formula  symmetry  case  theory  γ_surf [J/m^2]
Sc4ZrN5  Immm  (010) surface plane  r2SCAN  1.44
Ca2Ga2O5  Ima2  (110) surface  r2SCAN  1.38
MgAg2Cd  Fm-3m  (111) surface  r2SCAN  1.04
BaNi3As2  C2/m  (40-1) surface plane, spin polarization neglected  r2SCAN  0.87
LuAg2  I4/mmm  (110) surface plane  r2SCAN  1.15
CdZn2S3  C2221  (011) surface plane  r2SCAN  0.51
Mg2TeSe  I-42d  (102) surface plane  r2SCAN+rVV10  0.54
La3MgBi5  P63/mcm  (30-34) surface plane  PBEsol  0.69
CoP3 (cobalt triphosphide)  Im-3  (310) surface plane, spin polarization neglected  r2SCAN  1.70
Ag16Sn7IrTe8S16  Fmm2  (010) surface plane  r2SCAN+rVV10  0.40
MnFe8  I4/mmm  (101) surface  r2SCAN  2.33
Sc4Sb3Se  R-3m  (01-15) surface plane  r2SCAN  0.68
SrAu2Zn9  I41/amd  (312) surface  r2SCAN  1.07
Ag2HgGeO4  Fmm2  (111) surface  r2SCAN  0.50
ferroelectric perovskite cadmium titanium oxide  Pna21  (111) surface plane  r2SCAN+rVV10  1.50
Zn8Ge4Si4SbP15  P1  (10-1) surface plane  r2SCAN  0.98